1. rock-salt tin antimonide, (110) surface plane, film thickness 8.6 Å: PBEsol surface energy 0.5 J/m2
2. zinc-blende aluminium nitride, (110) surface plane, film thickness 7.8 Å: LDA conduction band minimum below the vacuum level 3.2 eV; vs measured: AlN (phase not stated): electron affinity 1.9 eV (clean surface, approximate)